Computed values

[DD-PBE0 on r2SCAN geometries] W dissolved interstitially in a-SiCN:H with 39% H, q = +2, midgap Fermi level, mean over the most stable site in each supercell (remark: not checked against measurements; the glass is a bond-switching model; the glass settled further in some cells): insertion energy relative to an isolated W atom = -1.86 eV
[r2SCAN on r2SCAN+rVV10 geometries] H/Ru(0001) (1 ML, fcc hollow), N atom (bonded to 2 C and Si; N-C 1.46 to 1.47 Å, N-Si 1.72 Å) of intact adsorbed SiH2(NEt2)2, θ = 0.63 nm⁻² (remark: at best metastable, as a reacted form is lower): ground-state partial charge on N from Bader analysis = -1.54 e, Bader atomic charge q(N) in the core-hole final state, hole charge counted = -1.33 e, screening electrons gained by the adsorbate with the core hole (Bader count, which overstates charge transfer) = 0.55
[rev-vdW-DF2//r2SCAN+rVV10] otherwise H-terminated Ge(001)-(2×1), reaction SiH2CH3* + H* → SiH2* + CH4(g) (elimination from an adsorbed fragment; the group's CH3 leaves with the other site's H) at neighbouring atoms of two dimers in one row (Ge-SiH2CH3 and Ge-H), lateral cell area of 2.56 nm² (remark: not checked against measurements): ΔE_r at the best site identified, products at infinite separation = 0.65 eV
[HSE06] ordered In0.125Al0.875N [Cm, monoclinic], interstitial Pt, ordered alloy: shortest Pt–N bond length, q = +4 = 2.11 Å, shortest Pt–N bond length, q = +2 = 1.82 Å, shortest Pt–N bond length, q = +1 = 1.88 Å, shortest Pt–N bond length, q = 0 = 2.01 Å
[PBEsol ΔSCF on r2SCAN+rVV10 geometries] clean GaAs(110), N atom (in C2H6N; bonded to 2 C, and to Ga of the surface) of the adsorbed product of the step Ti(NMe2)4 → Ti(NMe2)3* + NMe2*, θ = 0.74 nm⁻² (remark: not checked against measurements; the product may have lower forms): N 1s CLS vs. N bonded to 2 C and Ti in gaseous tetrakis(dimethylamido)titanium(IV) = -0.60 eV
[PBEsol on HSE06 geometries] 4H-SiC [P63mc], Mg on Si's site next to vanadium (V, which isn't a vacancy) on Si's site, 4H polytype, charge +1, spin 1, on the hexagonal site of Si and the quasi-cubic site of Si, about Cs symmetry, nucleus: C with 3 Si at 1.85 to 1.86 Å and 1 Mg at 2.16 Å, 3.41 Å from the atom with the most spin: isotropic ¹³C hyperfine coupling constant = 11.9 MHz, dipolar ¹³C hyperfine coupling constant T (A∥ = a_iso + 2T) = 12.1 MHz, atomic spin population (Voronoi partitioning) = 0.271 electrons
[r2SCAN] InGaZnO4 quenched into the amorphous state at 3 K ps⁻¹, O atom (bonded to 2 In, 1 Ga and 1 Zn; to 2 In and 1 Ga without the defect; 2.99 Å from the defect) at an O vacancy holding two H (charge 0; as two H on metals; the missing O was bonded to 2 In and 2 Zn; nearest metals In at 2.0 Å, Zn at 2.0 Å, Zn at 2.2 Å, In at 2.7 Å and Ga at 3.3 Å) (remark: not checked against measurements; a learned potential made the glass; with the core hole its sign may differ): initial-state O 1s core-level binding energy shift relative to the O average in the defect-free film = -0.06 eV, initial-state O 1s core-level shift (CLS) from the same atom's binding energy in the pristine structure = 0.16 eV
[r2SCAN] diffusive transport of thorium along the Σ3[1-10](111) symmetric tilt GB in iridium (fcc) (remark: this method missed its lab check): E(substitutional Th) − E(most stable Th state there) = 0.00 eV, energy of the Th_Ir–V_Ir pair relative to the most stable Th state there = 0.27 eV
[ωB97M-V/SMD//B3LYP-D4] the first intermediate in the aqueous cleavage of the Ge-Ge bond of Ge(GeH3)2(OH)-GeH3 (a cluster model of germanium) by water (helped by NH3), 3 further explicit waters, etchant at 1 mol/L, associative path; at this point: adduct: WBI of the Ge–Ge bond to the leaving group = 0.95, IAO partial charge of the central Ge = 0.45 e, IAO charge on the leaving Ge = 0.25 e
[r2SCAN ΔSCF] monoclinic hafnium oxide [P21/c, monoclinic], complex of Ta on the Hf site and Ca on the Hf site, charge -1, atom: O with 1 Ta at 1.96 Å, 1 Hf at 2.01 Å and 1 Ca at 2.21 Å, 2.0 Å from the defect (remark: such values missed their lab check): O 1s core-level shift relative to the same site in the perfect crystal = -0.28 eV, O 1s binding energy minus its site-averaged value in the defect-free lattice = -0.52 eV, initial-state O 1s binding-energy shift with respect to the corresponding site in the pristine crystal = -0.21 eV, screening contribution to the O 1s binding-energy shift with respect to the corresponding site in the pristine crystal = -0.07 eV
[r2SCAN with HSE06 band edges] ferroelectric lithium tantalate, Bi on the Ta site (remark: spin-orbit coupling matters here, and is left out; the host's gap is unsure): (0/2-) defect level above the top of the valence band = 2.93 eV, (0/2-) defect level below the bottom of the conduction band = 2.51 eV
[r2SCAN on HSE06 geometries] alpha-Al2O3 [R-3c], C on O's site next to La on Al's site, charge -1, spin 1/2, about C1 symmetry, nucleus: La with 7 O at 2.15 to 3.03 Å and 1 C at 2.32 Å, part of the defect, 2.32 Å from the atom with the most spin (remark: the isotropic part lacks core polarization): ¹³⁹La isotropic hyperfine coupling constant = 603 MHz, anisotropic ¹³⁹La hyperfine coupling constant b (A∥ = a + 2b) = 60.6 MHz
[TASK on r2SCAN geometries] InAlP2:Be (P-4m2, [Be] = 6.8×10²⁰ cm⁻³, 6.25% of Al sites), long-range-ordered alloy, regularly spaced neutral dopants, constrained to the pristine r2SCAN cell, no SO coupling (remark: the same calculation in HSE06 missed its lab check): hole optical mass in the jellium-doped pure host at equal carrier density = 0.651 m_0, unscreened plasma energy of the pristine host with as many holes and a uniform compensating background charge = 1.20 eV
[HSE06] zircon-type hafnium silicate, complex of Y on the Hf site and F on the O site, charge +1, spin 1/2, about Cs symmetry, nucleus: O with 1 Si at 1.63 Å and 2 Hf at 2.13 to 2.25 Å, 2.72 Å from the atom with the most spin, mean of 2 alike: isotropic hyperfine interaction with the oxygen-17 nucleus = -4.62 MHz, ¹⁷O dipolar hyperfine coupling T (A∥ = a_iso + 2T) = -6.84 MHz, eQV_zz/h at the ¹⁷O nucleus = -2.49 MHz, quadrupole asymmetry parameter = 0.77, atomic spin population (Voronoi partitioning) = 0.037 electrons, s contribution to the site's PAW-sphere spin magnetisation = 0.001 electrons
[r2SCAN with semicore states] amorphous ternary oxide containing indium and zinc in a mole ratio of 2 to 1, Zn atom (bonded to 4 O at 1.89 to 2.01 Å), defect-free, melt-quenched sample 5 (remark: such values missed their lab check; a learned potential made the glass): ⁶⁷Zn quadrupole coupling C_Q (eQV_zz/h) = 21.3 MHz
[r2SCAN on r2SCAN+rVV10 geometries] γ-InSe in space group R3m with P on 2% of its Se sites, N(P) = 3.4×10²⁰ cm⁻³, bulk layered, fixed cell of the undoped crystal (r2SCAN+rVV10), periodic neutral dopants, lower-half site (along z) with 3 In nearest neighbors, 3m site, SOC excluded (remark: not checked against measurements; another form is close in energy, and other methods may prefer it): impurity potential seen by holes 0.27 eV from E_V at a crystal momentum transfer of 0.62 Å⁻¹ (rms matrix element × V_cell) = 220 eV Å³
[HSE06] near-interface In vacancy at Al2O3 on In-terminated InP(001), 1.2 Å from interface 1 toward the InP bulk, top cation-terminated (001) InP/Al2O3 boundary, bonds to 2 O + 2 P (remark: one site in one model; the defect moves or rebonds away from this site; includes a wider rearrangement of the stack; not converged with the cell's size; a charge may be bound only by the small cell; this method missed its lab check): U_eff (q = +2) = -0.50 eV, U_eff (q = +1) = 1.03 eV
[LAK on r2SCAN geometries] amorphous ternary oxide containing indium and gallium in a mole ratio of 2 to 1, Ga atom (neighbours O at 1.87, 1.89, 1.90 and 1.93 Å; H at 1.86 Å; nearest metal In at 3.12 Å; 1.86 Å from the defect) at an O vacancy holding one H (charge -1; as H on metal; the missing O was bonded to 2 In and 1 Ga; nearest metals Ga at 1.9 Å, In at 2.1 Å, In at 2.3 Å, In at 3.2 Å and Ga at 3.3 Å) (remark: such values missed their lab check; a learned potential made the glass; metals trap two of the electrons, and in HSE06 such forms are almost never as stable as charge +1; the sign means little, as η is near 1): ⁷¹Ga NMR quadrupolar coupling parameter C_Q = 9.6 MHz, η (EFG) = 0.98
[ωB97M-V/C-PCM//B3LYP-D4] the aqueous cleavage of the Sn-O bond of Sn(OH)F2-OSn(OH)3 (a cluster model of SnO2) by HF2⁻, 3 further explicit waters, etchant at 1 mol/L, a path on which the metal first binds the new group (remark: this method missed its lab check; includes the metal's uptake of water; the metal may hold too few waters; forms with a further bridge, which can be much lower, were left out): free energy of the pre-reaction complex with respect to the isolated reactants at 25 °C = -159.5 kJ/mol, ΔG‡(TS1) vs. separated reactants (Sn–F formation + H transfer, 25 °C) = -128.4 kJ/mol, Gibbs free energy at 25 °C of intermediate Int1 (after the metal binds a new ligand other than water, before bond cleavage) referenced to the infinitely separated reactants = -197.8 kJ/mol, Gibbs energy of the second transition state relative to the separated reactants (Sn-F forms, Sn-O breaks and H transfer, 25 °C) = -134.7 kJ/mol, Gibbs energy of the 2nd intermediate with respect to the infinitely separated reactants at 25 °C (bond retained, new group other than water coordinated to the metal) = -217.7 kJ/mol, Gibbs energy of the third transition state relative to the separated reactants (Sn-O forms and Sn-O breaks, 25 °C) = -139.7 kJ/mol
[r2SCAN] an O vacancy with added 2 H near the interface of SiO2 on the polar faces of GaN, 1.4 Å into the amorphous SiO2 from interface 2, the N face, (000-1), of GaN against SiO2 (remark: one site in one model; a metastable level in HSE06; the passivant doesn't stay bonded at the defect; the defect moves or rebonds away from this site; includes a wider rearrangement of the stack; the same calculation in HSE06 missed its lab check): ε(+3/+2) − E_VBM, GaN = 0.51 eV
[PBEsol on r2SCAN geometries] tungsten carbide [P-6m2, hexagonal], vacancy-mediated migration of Ta, substituting for W, as a complex with a vacant W site (remark: not checked against measurements; activation energies built on it missed their lab check): activation energy for migration within the (001) plane = 4.06 eV, upper bound on the migration barrier for three-dimensional diffusion = 4.13 eV, E_saddle,max (solute hops) − E_min (solute–vacancy pair) = 3.23 eV
[HSE06] C occupying one Si site near the interface between (11-20)-oriented 4H-SiC and its SiO2 overlayer, in 4H-SiC, 2.3 Å from interface 1, site coordinated by 4 C (remark: one site in one model): total spin magnetization in charge state 0 = 0.00 Bohr magnetons, shortest interatomic distance from the C atom to a bonded neighbor, C, charge state 0 = 1.617 Å, net atomic charge on the C atom from IAO population analysis, charge state 0 = 0.09 e
[rev-vdW-DF2 on r2SCAN+rVV10 geometries] one Sc atom on free-standing monolayer 1H-MoTe2 with one Mo vacancy (remark: not checked against measurements; leaving the opening costs more): penetration barrier through the sheet from the most stable site = 4.39 eV
[harmonic transition-state theory on optB88-vdW//rev-vdW-DF2] elementary step CF* -> C* + F* on the Pt(111) surface (remark: the same calculation in rev-vdW-DF2 missed its lab check on barriers): log10(k_f/s⁻¹) at 200 °C = -5.8, log10(k_f/s⁻¹) at 300 °C = -2.4, log10(k_f/s⁻¹) at 400 °C = -0.1, common logarithm of the rate constant of the back reaction in s⁻¹ per site, at 300 °C and unit coverages = 6.5